DFT results

r2SCAN+rVV10 predicts that a Cl atom (in Cl3Si; bonded to Si; one of 2 alike) of the adsorbed product of the step SiCl4 → SiCl3* + Cl* on pristine monoclinic HfO$_2$($\bar{1}$11) (coverage 0.76 per nm²) (remark: the product may have lower forms) has an internuclear distance of the chlorine-silicon bond of 2.02 Å and a vertical position with respect to the top non-H surface atom prior to adsorption of 3.0 Å.
r2SCAN+rVV10 gives a Cl atom (bonded to Si; 1.9 Å above the adsorbate-free surface's top heavy atom) of intact adsorbed SiCl4 on pristine monoclinic ZrO$_2$($\bar{1}$11) (coverage 0.75 per nm²) (remark: at best metastable, as a reacted form is lower) an internuclear distance of the chlorine-silicon bond of 2.12 Å.